Calculated properties

[r2SCAN] an O vacancy near the interface of monoclinic HfO2(001) on amorphous SiO2, 3.5 Å into the monoclinic HfO2 from interface 2, at a site bonded to 3 Hf (remark: one site in one model; the same calculation in HSE06 missed its lab check): E_t − E_V (0/-1, m-HfO₂) = 4.52 eV